DFT results

Rb2Mo3O9(SeO3) (P6_3) by r2SCAN meta-GGA => m*_DOS (electrons) 16 m_e, effective conduction band density of states (300 K) 1.6e+21 per cm³, gap to the next-higher conduction band 0.00 eV, mh 26 m_e, effective hole mass for density of states calculations 14 m_e, effective density of states in the valence band at 300 K 1.3e+21 per cm³
Cs2MnBr4Cl2 (I4/mmm) by r²SCAN+U+rVV10 => m*_DOS (electrons) 1.4 m_e, effective conduction band density of states (300 K) 4e+19 per cm³, CB1–CB2 separation within the CBM spin channel 0.16 eV, mh 1.2 m_e, effective hole mass for density of states calculations 2.6 m_e, effective density of states in the valence band at 300 K 1.1e+20 per cm³
NaMgHSe (R-3m) by r2SCAN meta-GGA => m*_DOS (electrons) 1.2 m_e, effective conduction band density of states (300 K) 3.5e+19 per cm³, gap to the next-higher conduction band 0.72 eV, mh 1.0 m_e, effective hole mass for density of states calculations 2.3 m_e, effective density of states in the valence band at 300 K 8.8e+19 per cm³
K2NaAgCl4 (Imma) by r²SCAN+rVV10 => m*_DOS (electrons) 0.43 m_e, effective conduction band density of states (300 K) 7e+18 per cm³, gap to the next-higher conduction band 1.49 eV, mh 3.9 m_e, effective hole mass for density of states calculations 6.5 m_e, effective density of states in the valence band at 300 K 4.1e+20 per cm³
K3ScTe3 (C2/m) by r²SCAN+rVV10 => m*_DOS (electrons) 3.7 m_e, effective conduction band density of states (300 K) 1.8e+20 per cm³, gap to the next-higher conduction band 0.58 eV, mh 2.8 m_e, effective hole mass for density of states calculations 3.9 m_e, effective density of states in the valence band at 300 K 1.9e+20 per cm³
C6H20Cl4N4 (C2/m) by r²SCAN+rVV10 => m*_DOS (electrons) 4.3 m_e, effective conduction band density of states (300 K) 2.3e+20 per cm³, gap to the next-higher conduction band 1.33 eV, mh 6.2 m_e, effective hole mass for density of states calculations 12 m_e, effective density of states in the valence band at 300 K 9.8e+20 per cm³
Bi2ZnO6 (P-31m) by r2SCAN meta-GGA => m*_DOS (electrons) 0.12 m_e, effective conduction band density of states (300 K) 9.8e+17 per cm³, gap to the next-higher conduction band 3.17 eV, mh 3.7 m_e, effective hole mass for density of states calculations 13 m_e, effective density of states in the valence band at 300 K 1.2e+21 per cm³
La2AgIrO6 (R-3) by r2SCAN meta-GGA => m*_DOS (electrons) 2.6 m_e, effective conduction band density of states (300 K) 1e+20 per cm³, CB1–CB2 separation within the CBM spin channel 0.27 eV, mh 7.5 m_e, effective hole mass for density of states calculations 7.2 m_e, effective density of states in the valence band at 300 K 4.8e+20 per cm³
LiBaMnO3 (Cmcm) by r²SCAN+U => m*_DOS (electrons) 4.6 m_e, effective conduction band density of states (300 K) 2.5e+20 per cm³, CB1–CB2 separation within the CBM spin channel 2.01 eV, mh 6.3 m_e, effective hole mass for density of states calculations 9.8 m_e, effective density of states in the valence band at 300 K 7.7e+20 per cm³
LiAc2SbO6 (C2/m) by r2SCAN meta-GGA => m*_DOS (electrons) 0.54 m_e, effective conduction band density of states (300 K) 9.9e+18 per cm³, gap to the next-higher conduction band 0.19 eV, mh 1.8 m_e, effective hole mass for density of states calculations 2.8 m_e, effective density of states in the valence band at 300 K 1.2e+20 per cm³
PrSc(BO3)2 (R-3) by r2SCAN meta-GGA => m*_DOS (electrons) 3.1 m_e, effective conduction band density of states (300 K) 1.4e+20 per cm³, gap to the next-higher conduction band 0.36 eV, mh 1.9 m_e, effective hole mass for density of states calculations 4.1 m_e, effective density of states in the valence band at 300 K 2.1e+20 per cm³
CrN2 (chromium dinitride) (P-6m2) by r2SCAN meta-GGA => m*_DOS (electrons) 1.8 m_e, effective conduction band density of states (300 K) 6.3e+19 per cm³, gap to the next-higher conduction band 1.46 eV, mh 0.65 m_e, effective hole mass for density of states calculations 1.0 m_e, effective density of states in the valence band at 300 K 2.6e+19 per cm³
BaGa2Sb2O7 (R32) by r2SCAN meta-GGA => m*_DOS (electrons) 3.5 m_e, effective conduction band density of states (300 K) 1.7e+20 per cm³, gap to the next-higher conduction band 1.07 eV, mh 1.9 m_e, effective hole mass for density of states calculations 2.0 m_e, effective density of states in the valence band at 300 K 7.1e+19 per cm³
C6H16Cl2GeP2 (C2/c) by r²SCAN+rVV10 => m*_DOS (electrons) 2.7 m_e, effective conduction band density of states (300 K) 1.1e+20 per cm³, gap to the next-higher conduction band 0.10 eV, mh 6.7 m_e, effective hole mass for density of states calculations 7.8 m_e, effective density of states in the valence band at 300 K 5.5e+20 per cm³
Na2FeO3 (P-1) by r²SCAN+U => m*_DOS (electrons) 8.9 m_e, effective conduction band density of states (300 K) 6.6e+20 per cm³, CB1–CB2 separation within the CBM spin channel 1.21 eV, mh 9.4 m_e, effective hole mass for density of states calculations 16 m_e, effective density of states in the valence band at 300 K 1.7e+21 per cm³
NaGeO(PO4) (C2/c) by r2SCAN meta-GGA => m*_DOS (electrons) 0.56 m_e, effective conduction band density of states (300 K) 1.1e+19 per cm³, gap to the next-higher conduction band 2.71 eV, mh 4.0 m_e, effective hole mass for density of states calculations 10 m_e, effective density of states in the valence band at 300 K 8e+20 per cm³